Simulation summary

crystal & symmetry & case & functional & remark & surface energy [J/m²] \\
\hline
MgCo4Sn6 & I-42m & (001) surface, 9.3 Å film & LDA & doubtful: it includes the strain energy of another functional's geometry & 1.44 \\